Computed values

With DD-PBE0 on r2SCAN geometries, we obtain for amorphous Al2SiO5 with one added Mg atom (E_F at midgap) (remark: not checked against measurements; a learned potential made the glass) an equilibrium charge state of 2 e.
With HSE06 on r2SCAN geometries, we obtain for As_Ga at the Ga core of the 30° Shockley partial dislocation in cubic gallium(III) arsenide (space group F-43m) (Burgers vector 1/6⟨112⟩, line along ⟨110⟩, glide plane (111), core structure: glide set, with its core atoms paired along the line, one defect per 16.0 Å of line) (remark: not checked against measurements) a most stable charge state at the dislocation core with the Fermi level at mid-gap of 2 e, a thermodynamically stable defect charge state in bulk, midgap Fermi level of 1 e, a bulk defect level (+2/+1) above E_v of 0.50 eV and a bulk defect level (+1/0) above E_v of 0.86 eV.
Calculations on K_i in Si-rich a-SiN:H with 13 at.% H (E_F at midgap) with PBEsol on r2SCAN geometries (remark: not checked against measurements; the glass is a bond-switching model) yield an equilibrium charge state of 1 e.
With r2SCAN+rVV10 on r2SCAN geometries, we obtain for amorphous Ta2O5 with one added La atom (E_F at midgap) (remark: not checked against measurements; a learned potential made the glass) an equilibrium charge state of 3 e.